DFT results

Task: estimate the optB88-vdW//rev-vdW-DF2 result for the reaction CH3OH* → CH3O* + H* on Mo(110) precovered with 1.8 CH2CHCHCH2 per nm² (1.12 nm² cell) (remark: the same calculation in rev-vdW-DF2 missed its lab check on clean surfaces' barriers; the layer has a lower arrangement that the search missed; any barrier to entering the layer is left out).
Answer: apparent activation barrier, referenced to the gas-phase reactant -0.61 eV

Q: What does r2SCAN+rVV10//rev-vdW-DF2 give for the reaction Ru(acac)2(CO)2* → Ru(CH3C(O)CHC(CH2)O)(acac)(CO)2* + H* on Ru(10-15) precovered with 8.9 H per nm² (1.69 nm² cell, acac: acetylacetonate) (remark: the same calculation in rev-vdW-DF2 missed its lab check on clean surfaces' barriers; any barrier to entering the layer is left out)?
A: The apparent activation barrier, referenced to the gas-phase reactant is -2.71 eV.

Task: estimate the r2SCAN+rVV10//rev-vdW-DF2 result for conversion of surface-bound Ir(N,N′-dimethylacetamidinato)(CO)₂ into Ir(CH₃NC(CH₃)NCH₂)(CO)₂* and an adsorbed H atom on a (111) iridium surface with a coadsorbed CO layer of 5.6 per nm² (1.61 nm² cell, Me-amd: N,N'-dimethylacetamidinate) (remark: the same calculation in rev-vdW-DF2 missed its lab check on clean surfaces' barriers; any barrier to entering the layer is left out).
Answer: apparent activation barrier, referenced to the gas-phase reactant -2.43 eV

Task: estimate the r2SCAN+rVV10//rev-vdW-DF2 result for RhF₆* dissociation to RhF₅* + F* on Al/Rh(111) with 11.9 Al atoms/nm² (surface cell area 1.01 nm²) (remark: the same calculation in rev-vdW-DF2 missed its lab check on clean surfaces' barriers; the search may have missed a lower arrangement of the layer; the slab's lower magnetic state isn't used; further bonds break past the saddle).
Answer: apparent activation barrier, referenced to the gas-phase reactant -9.34 eV and TS energy shift, covered minus clean surface, gas-referenced -4.69 eV